A neutral Ca-on-Bi antisite (next to 6 Bi, 4 Ca and 2 In) in Ca2InBi5 [I4/mmm] (32-atom cell, from the pure elements) was studied in GAM (remark: doubtful: it includes the strain energy of another functional's geometry), where its defect formation energy equals 0.20 eV.